Calculated properties

| Compound | Theory | Remark | 0 K thermochemical threshold energy [eV] |
|---|---|---|---|
| the gas-phase dissociative ionization e⁻ + TiF4(C2H4) → TiF4⁺ + C2H4 + 2 e⁻ | ωB97M-V//ωB97X-D3(BJ) | not checked against measurements | 14.53 |
| gas-phase dissociative ionization e⁻ + Si(NEt2)(OMe)3 → Si(OMe)3 + NEt2⁺ (rearranged) + 2 e⁻ | r2SCAN-D4//ωB97X-D3(BJ) | not checked against measurements | 9.22 |